DFT results

crystal; space group; system; theory; result
Zn3Ta2O8; C2/c; conduction electrons; HSE06+SOC; "Seebeck coefficient at 600 K (doping 1e+18 per cm³) -610 μV/K; Seebeck coefficient at 600 K (doping 1e+19 per cm³) -414 μV/K; Seebeck coefficient at 600 K (doping 1e+20 per cm³) -233 μV/K; Seebeck coefficient at 600 K (doping 1e+21 per cm³) -109 μV/K"
Ca3TeS2; P-3m1; holes; r2SCAN+SOC; "Seebeck coefficient at 300 K (doping 1e+18 per cm³) 447 μV/K; Seebeck coefficient at 300 K (doping 1e+19 per cm³) 255 μV/K; Seebeck coefficient at 300 K (doping 1e+20 per cm³) 92 μV/K; Seebeck coefficient at 300 K (doping 1e+21 per cm³) 20 μV/K"
AgBi2VO6; R3; -; r2SCAN meta-GGA; "electronic permittivity 7.12; ionic permittivity 26.3; refractive index 2.67; birefringence 0.373; reflectance below the gap 0.207; electronic polarisability 22.4 Å³ per formula unit"
Al2SbTe4; P4/nnc; -; r2SCAN+rVV10; "mean phonon frequency (Al) 275 cm-1; mean phonon frequency (Sb) 90 cm-1; mean phonon frequency (Te) 99 cm-1"
6H-BaTcO3; P6_3/mmc; -; r2SCAN meta-GGA; "highest phonon frequency 740 cm-1; mean phonon frequency 312 cm-1; Debye temperature of the mean phonon frequency 599 K; widest phonon gap 34 cm-1; zero point energy 58.0 meV/atom; isochoric specific heat at 298 K 0.355 J/(g K)"
Ca3GeN; Pm-3m; -; r2SCAN meta-GGA; "highest phonon frequency 424 cm-1; mean phonon frequency 198 cm-1; Debye temperature of the mean phonon frequency 379 K; widest phonon gap 0 cm-1; zero point energy 36.7 meV/atom; isochoric specific heat at 298 K 0.549 J/(g K)"
YVS3; Pnma; at 600 K; r2SCAN meta-GGA; "cubic forces at classical thermal displacements percent of harmonic 24; four phonon percent of heat carrying phonons scattering 18; tunnelling percent of conductivity 23"
TiTeSe4; Imma; p-type transport; HSE06+SOC; "Seebeck coefficient at 600 K (doping 1e+18 per cm³) 326 μV/K; Seebeck coefficient at 600 K (doping 1e+19 per cm³) 188 μV/K; Seebeck coefficient at 600 K (doping 1e+20 per cm³) 112 μV/K"
La2MnO2Se2; Cmc2_1; -; r2SCAN meta-GGA; "mean phonon frequency (La) 129 cm-1; mean phonon frequency (Mn) 153 cm-1; mean phonon frequency (O) 377 cm-1; mean phonon frequency (Se) 122 cm-1"
Ag2HgSnSe2S2; C2; -; r2SCAN+rVV10; formation energy -0.3 eV per atom
CuScHfSe4; Imma; -; HSE06+SOC; "undoped conductivity over relaxation time (c, 300 K) 9.4e-05 ×10¹⁸ per Ω m s; undoped conductivity over relaxation time (c, 600 K) 0.026 ×10¹⁸ per Ω m s; undoped conductivity over relaxation time (c, 900 K) 0.22 ×10¹⁸ per Ω m s"
AgSn2(PO4)3; R-3c; conduction electrons; HSE06+SOC; "Seebeck coefficient at 900 K (doping 1e+18 per cm³) -523 μV/K; Seebeck coefficient at 900 K (doping 1e+19 per cm³) -327 μV/K; Seebeck coefficient at 900 K (doping 1e+20 per cm³) -147 μV/K"